DFT-r2SCAN run on ordered Cd0.6Hg0.4S (Imm2) finished: mh* (harmonic average over directions) = 0.244 m0
DFT-HSE06 run on ordered In0.4Ga0.4Al0.2As(100) slab (I-4m2), 4.1 Å film finished: VBM depth below vacuum = 5.58 eV